Simulation summary

Au3Sb2, film, in (0001) orientation,, ≈8 Å thick, Au → Cu substitution at the outermost Au sites / DFT-PBEsol (remark: doubtful) / density of states within about 0.2 eV of the Fermi level: 0.447 states/eV per atom
Ag4Ba3Sn2 [C2/m], (001) surface, 9.3 Å thick / DFT-r2SCAN / density of states within about 0.2 eV of the Fermi level: 0.687 states/eV per atom
CoCu4Pt2 [Immm], (100) surface, 6.7 Å thick / r2SCAN+rVV10 / density of states within about 0.2 eV of the Fermi level: 0.444 states/eV per atom / spin polarisation near the Fermi level: -34.38 % / largest spin moment on one atom: 2.256 μB
CrRu2 [Pnma], (100) surface, 10.3 Å film / rev-vdW-DF2 / density of states within about 0.2 eV of the Fermi level: 1.098 states/eV per atom
SrCa4Mg [P4/mmm] / MGGAC / density of states within about 0.2 eV of the Fermi level: 0.711 states/eV per atom
CaMnP2Rh [I-4m2], (100) surface, 5.9 Å thick / DFT-PBEsol (remark: doubtful) / density of states within about 0.2 eV of the Fermi level: 0.679 states/eV per atom / spin polarisation near the Fermi level: -23.21 % / largest spin moment on one atom: 2.368 μB
GaNiTa, film, in (110) orientation,, film thickness ~12 Å / DFT-HSE06 / density of states within about 0.2 eV of the Fermi level: 0.401 states/eV per atom
MnNi3 [I4/mmm], (100) surface, 3.5 Å thick / DFT-PBEsol / density of states within about 0.2 eV of the Fermi level: 1.551 states/eV per atom / spin polarisation near the Fermi level: -58.23 % / largest spin moment on one atom: 3.753 μB
HfSSe3Sn [Pm], 2D form, thickness of 2 layers / DFT (LDA) / density of states within about 0.2 eV of the Fermi level: 0.233 states/eV per atom
Co2Si3 [P-3m1], (0001) surface, 13.9 Å film / DFT-PBEsol / density of states within about 0.2 eV of the Fermi level: 0.402 states/eV per atom / spin polarisation near the Fermi level: 18.92 % / largest spin moment on one atom: 0.369 μB
Ag5Cu3 [I4mm], (100) surface, 5.9 Å thick / r2SCAN+SOC (remark: doubtful) / density of states within about 0.2 eV of the Fermi level: 0.336 states/eV per atom
Cr2Ga4Sc [I4/mmm] / DFT-r2SCAN / density of states within about 0.2 eV of the Fermi level: 0.454 states/eV per atom / spin polarisation near the Fermi level: 12.32 % / largest spin moment on one atom: 1.035 μB